| Compound | Symmetry | Theory | Remark | Maximum local moment m_max [μ_B] | μ_0M_s [T] | Magnetic energy difference ΔE = E_other − EFM (lowest-energy other order) [meV per magnetic atom] |
|---|---|---|---|---|---|---|
| Cu7MnFe10O24 | C2/m | r2SCAN | - | 3.79 | 0.00 | -230 |
| Ba2Nd2Cu2Ti2O11 | P4/mmm | r2SCAN | 4f moments left out | 0.51 | 0.00 | -70 |